{"formula": "Sc3HfC2S2", "sg": "P3m1", "xc": "PET-OMat-S (machine-learned potential)", "formation energy [eV per atom]": -1.37}
{"formula": "Cs2PdS2", "sg": "Cmc2_1", "xc": "GGA-PBEsol", "hole mass (harmonic mean over directions) [m_e]": 1.262}
{"formula": "PtBiAs", "sg": "P213", "xc": "r²SCAN", "density of states within about 0.4 eV of the Fermi level [states/eV per atom]": 0.222}
{"formula": "MgNiP2O7", "sg": "C2", "case": "N substituting for O (site 1 of 4), 1 in 21", "xc": "GAM", "remark": "doubtful", "calculated widest gap near the Fermi level [eV]": 2.903}
{"formula": "(010) Ca2AlTaO6 surface", "sg": "P2_1/c", "case": "8.1 Å thick", "xc": "HSE", "ionization energy [eV]": 6.86}
{"formula": "YZr4Ru5", "sg": "P4/mmm", "xc": "r²SCAN", "volume [Å³ per atom]": 17.8}
{"formula": "TiAl3-type VPt3", "case": "point defect Sc(Pt) (site 2 of 2), 1/27 substitution", "xc": "AM05", "density of states within about 0.4 eV of the Fermi level [states/eV per atom]": 0.927, "spin polarisation near the Fermi level [%]": 20.64, "net spin moment of the cell [μB]": 4.78, "largest spin moment on one atom [μB]": 0.690}
{"formula": "WRu5Si4", "sg": "P4/mmm", "case": "neutral Si-on-Ru antisite (14-fold site), 40-atom cell", "xc": "r²SCAN", "density of states within about 0.4 eV of the Fermi level [states/eV per atom]": 0.292}
{"formula": "MgRh2PdB", "sg": "P4/mmm", "xc": "rev-vdW-DF2", "density of states within about 0.4 eV of the Fermi level [states/eV per atom]": 0.770}
{"formula": "(11-20) Co3Cu2Al2 surface", "sg": "R3m", "case": "6.5 Å thick", "xc": "r²SCAN", "mean distance to the nearest neighbour [Å]": 2.395, "distance between the film's outermost nuclei [Å]": 5.832, "shortest distance between two atoms [Å]": 2.280}
{"formula": "HoOH", "sg": "F-43m", "xc": "r2SCAN+SOC", "largest spin moment on one atom [μB]": 3.817, "largest orbital moment on one atom, in size [μB]": 0.978}
{"formula": "TiTa2", "sg": "I4/mmm", "case": "point defect Hf(Ta), 1/18 substitution", "xc": "LDA", "remark": "doubtful: it includes the strain energy of another functional's geometry", "substitution energy [eV]": 0.17}
{"formula": "Li2CrCl4", "sg": "C2/c", "case": "neutral point defect Va(Li) (6-fold site), 28-atom host supercell, chemical potentials taken from the elemental phases", "xc": "r²SCAN", "remark": "not the ground state", "formation energy [eV]": 2.70}
{"formula": "Ba2HfNbO6", "sg": "Fm-3m", "xc": "rMS-RPBEl", "density of states within about 0.4 eV of the Fermi level [states/eV per atom]": 0.248}
{"formula": "LiRuO3", "sg": "Pnma", "case": "(100) surface, 10.3 Å film", "xc": "HSE", "calculated band gap [eV]": 0.00}
{"formula": "Fr2TlAlF6", "sg": "Fm-3m", "case": "(110) surface, 6.4 Å film", "xc": "HISS", "calculated band gap [eV]": 6.50}